Simulation summary

Task: estimate the r²SCAN result for an In atom (bonded to 6 O; 3.84 Å from the defect) at an O vacancy with one H 2.7 Å away (charge -1; as H on metal; the missing O was bonded to 3 In; the metals nearest to the vacant site are Ga at 1.6 Å, In at 2.1 Å, In at 2.1 Å, In at 2.2 Å and In at 3.9 Å) in amorphous 10:1:1 indium-gallium-zinc oxide (remark: not checked against measurements; a learned potential made the glass; it may ionize in a larger cell; metals trap two of the electrons, and in HSE06 such forms are almost never as stable as charge +1; without the cell's charged background, about 0.2 eV higher per unit of positive charge; with the core hole its sign may differ).
Answer: initial-state contribution to the In 1s binding energy shift from the average over In atoms in the defect-free film -0.04 eV and initial-state indium 1s core-electron binding energy minus that of the same atom without the defect -0.06 eV

Q: What does DLPNO-CCSD(T)/CBS//B3LYP-D4 plus ωB97M-V/SMD solvation give for the rupture of the Si–N linkage upon HF₂⁻ attack on Si(NH₂)₂(OH)–NHSiH₃ (a molecular model of silicon nitride) in aqueous media (2 further explicit waters, etchant at 1 mol/L, associative path) (remark: this method missed its lab check)?
A: The relative Gibbs energy of intermediate 3 (adduct, 25 °C, separated reactants = 0) is 33.6 kJ mol⁻¹, the free energy of the fourth transition state (Si–N bond breaking with hydrogen transfer) with respect to the isolated reactants at 25 °C is 42.4 kJ mol⁻¹ and the Gibbs free energy of the product complex relative to the separated reactants at 25 °C is -41.6 kJ mol⁻¹.